We ran r2SCAN on scandium zirconium tin carbide (ScZrSnC) in No. 186 and found that its resistivity at 300 K (a) is 12 μΩ cm and its resistivity at 300 K (c) is 200 μΩ cm.